Computed values

CaSnCl4 (calcium tin chloride) [C2/m] was studied in rev-vdW-DF2, where its enthalpy of formation equals -1.86 eV per atom.
Within HISS, PdNi5B2 (palladium nickel boride) [Immm] is found to have a calculated energy gap of 0.00 eV.